Within r2SCAN+U, MnTaO3F (C2/m) is found to have a V/N of 12 Å^3/atom.

Within r2SCAN+rVV10, trigonal RhAgP<sub>2</sub>S<sub>6</sub> (P-31c) is found to have a V/N of 20 Å^3/atom.

triclinic TaUBiO<sub>6</sub> (P-1) was studied in r2SCAN, where its ΔH<sub>f</sub> equals -2.8 eV per atom.

Rb2NiH6 (Fm-3m) was studied in DD-r2SCANH with spin-orbit coupling, where its calculated VBM–CBM gap equals 6.4 eV.

hexagonal MoCl<sub>3</sub> (P6<sub>3</sub>/mcm) was studied in r2SCAN+U+rVV10, where its D<sub>calc</sub> equals 3.29 g cm⁻³ and its decomposition energy (negative if stable) equals 45 meV per atom. Measurements on MoCl3 (phase not stated) find a density of 3.74 g/cm³.

cubic NaCs<sub>2</sub>SbBr<sub>6</sub> (Fm-3m) was studied in HSEsol, where its ΔH<sub>f</sub> equals -1.4 eV per atom.

rhombohedral RuMgLa<sub>2</sub>O<sub>6</sub> (R-3) was studied in r2SCAN, where its D<sub>calc</sub> equals 6.77 g cm⁻³ and its atomisation energy per atom equals 6.17 eV per atom.

Within r2SCAN+U, monoclinic CoAsO<sub>4</sub> (P2/c) is found to have a V/N of 9 Å^3/atom.

monoclinic Mo<sub>2</sub>KF<sub>7</sub> (P2/m) was studied in r2SCAN, where its ΔH<sub>f</sub> equals -2.7 eV per atom.

Within PBE, HfCo4Ge2 (P42/mnm) is found to have a shear modulus of elasticity of 70 GPa and a Young's modulus of 186 GPa.

Sr3ScP3 (R3c) was studied in r2SCAN+rVV10, where its ΔH<sub>f</sub> equals -1.4 eV per atom.

rhombohedral Th<sub>2</sub>Y<sub>3</sub>P<sub>4</sub> (R-3m) was studied in r2SCAN+rVV10, where its D<sub>calc</sub> equals 6.31 g cm⁻³, its atomisation energy per atom equals 5.98 eV per atom and its DOS(E<sub>F</sub>) equals 0.488 per eV per atom.